Computed values

1. bixbyite yttria, (Zr(Y)–Ge(Y)) defect complex, most stable geometry for each charge state: HSE06 (remark: not checked against measurements) minimum principal component of the elastic dipole tensor, charge state -2, Fermi level at the valence band maximum (positive for expansion) -1.2 eV, intermediate principal component of the defect elastic dipole in charge state -2, Fermi energy at the valence-band maximum, positive for a defect that expands the host 7.7 eV, most positive principal value of the elastic dipole tensor for charge state -2, Fermi level pinned at the VBM (positive for an expansive defect) 9.2 eV
2. zincblende indium phosphide, (Mg(In)–Be(In)) defect complex, most stable geometry for each charge state: HSE06 algebraically smallest eigenvalue of Pij, the elastic dipole tensor, in the 0 charge state (positive if the crystal expands) -7.9 eV, intermediate eigenvalue of the elastic dipole tensor in charge state 0 (positive for lattice expansion) -4.4 eV, P1 in the 0 charge state (elastic dipole principal values ordered P1 ≥ P2 ≥ P3, positive for dilatation of the crystal) -1.3 eV
3. 4H-silicon carbide, (S(C)–C(Si)) defect complex, most stable geometry for each charge state: DD-r2SCAN (remark: not checked against measurements) minimum principal component of the elastic dipole tensor, charge state +1, Fermi level at the valence band maximum (positive for expansion) -6.0 eV, intermediate principal component of the defect elastic dipole in charge state +1, Fermi energy at the valence-band maximum, positive for a defect that expands the host -0.6 eV, most positive principal value of the elastic dipole tensor for charge state +1, Fermi level pinned at the VBM (positive for an expansive defect) 15.1 eV
4. diamond cubic silicon (Fd3̄m, cubic), (Nᵢ–Bi(Si)) defect complex, most stable geometry for each charge state: r²SCAN algebraically smallest eigenvalue of Pij, the elastic dipole tensor, in the 0 charge state (positive if the crystal expands) 9.6 eV, intermediate eigenvalue of the elastic dipole tensor in charge state 0 (positive for lattice expansion) 10.5 eV, P1 in the 0 charge state (elastic dipole principal values ordered P1 ≥ P2 ≥ P3, positive for dilatation of the crystal) 22.0 eV
5. HfZrO₄ (HZO) (Pc, monoclinic), (Ta(Hf)–Sc(Hf)) defect complex, chemically ordered alloy, most stable configuration at every charge state: DD-r2SCAN (remark: the supercell may bias an open shell's anisotropy; not checked against measurements) minimum principal component of the elastic dipole tensor, charge state +1, Fermi level at the valence band maximum (positive for expansion) -7.1 eV, intermediate principal component of the defect elastic dipole in charge state +1, Fermi energy at the valence-band maximum, positive for a defect that expands the host -2.9 eV, most positive principal value of the elastic dipole tensor for charge state +1, Fermi level pinned at the VBM (positive for an expansive defect) -2.1 eV
6. zircon (ZrSiO₄), Cuᵢ, lowest-energy state along the hop path: r²SCAN (remark: the supercell may bias an open shell's anisotropy; not checked against measurements) minimum principal component of the elastic dipole tensor, charge state +2, Fermi level at the valence band maximum (positive for expansion) 6.6 eV, intermediate principal component of the defect elastic dipole in charge state +2, Fermi energy at the valence-band maximum, positive for a defect that expands the host 10.9 eV, most positive principal value of the elastic dipole tensor for charge state +2, Fermi level pinned at the VBM (positive for an expansive defect) 14.9 eV
7. monoclinic HfO2 (P21/c), Ca on Hf's site next to interstitial Li, in its lowest form at each charge: DD-r2SCAN (remark: not checked against measurements) minimum principal component of the elastic dipole tensor, charge state -1, Fermi level at the valence band maximum (positive for expansion) 6.6 eV, intermediate principal component of the defect elastic dipole in charge state -1, Fermi energy at the valence-band maximum, positive for a defect that expands the host 9.7 eV, most positive principal value of the elastic dipole tensor for charge state -1, Fermi level pinned at the VBM (positive for an expansive defect) 18.4 eV
8. ZB gallium arsenide, Ag(Ga), most stable geometry for each charge state: DD-r2SCAN minimum principal component of the elastic dipole tensor, charge state -1, Fermi level at the valence band maximum (positive for expansion) -2.1 eV, intermediate principal component of the defect elastic dipole in charge state -1, Fermi energy at the valence-band maximum, positive for a defect that expands the host 5.1 eV, most positive principal value of the elastic dipole tensor for charge state -1, Fermi level pinned at the VBM (positive for an expansive defect) 5.1 eV